First-principles data

crystal	space group	case	method	remark	result
Hg2SeTe3Zn2	P3m1	-0.8% biaxial strain in the (10-10) plane	DFT (PBEsol)	-	lowest optical phonon at the zone centre (negative if imaginary) 19.36 cm⁻¹
STeTi	P-6m2	-	r2SCAN+D3(BJ)	without LO-TO splitting	highest zone-center phonon 364 cm-1
Ba2Ni2Pt	P-3m1	-	HISS	-	theoretical band gap 0.00 eV
chalcopyrite P2SiZn	-	-1% uniaxial strain along [110]	HSE12s	-	volume 19.0 Å³/atom